crystal & symmetry & system & functional & result \\
\hline
Ba2Pd2Si & Fdd2 & - & r2SCAN & net magnetic moment μ 0.00 μ_B/atom \\
LaCd2SbO6 & R-3 & - & r2SCAN & minimum eigenvalue of the hole effective-mass tensor 1.96 mₑ; largest principal effective mass of holes 27.69 mₑ; density of states effective mass of holes m_dh 6.41 mₑ; energy separation between the highest and second-highest valence bands at the VBM k-point 0.00 eV; smallest energy separation to the next band among states near the valence band maximum 0.00 eV; energy separation between the VBM and the opposite-spin valence band edge 0.00 eV \\
rhombohedral ScP₃O₉ & R3 & - & r2SCAN & electronic contribution to the dielectric constant 2.15; min. optical phonon freq. (Γ point) 61 cm⁻¹; maximum phonon frequency ω_max at Γ (with NAC) 1323 cm⁻¹ \\
Hg2MoO4 & P2/c & - & r2SCAN+D4 & signed distance to the hull of all other phases (positive above) 39 meV per atom \\
BeTiO3 & Amm2 & - & HSE06 & calculated E_gap 4.29 eV \\
hexagonal Ga₂La₂I & P6₃/mmc & - & anisotropic Eliashberg theory in PBEsol & superconducting critical temperature T_c (anisotropic Migdal–Eliashberg) 0.0 K \\
orthorhombic ScHgCsSe₃ & Cmcm & gap: own, wavelength: 2000, thickness: 500 & r2SCAN+rVV10 with independent particles and r2SCAN+rVV10's gap, at 2000 nm & real part of the refractive index at 2000 nm (provided the direct gap exceeds the photon energy) 2.70; refractive-index anisotropy Δn at 2000 nm (when below the direct energy gap) 0.396 \\
hexagonal Co₃HfB₂ & P6/mmm & - & PBEsol & theoretical density 10.50 g cm⁻³; DOS at E_F 0.40 per eV per atom \\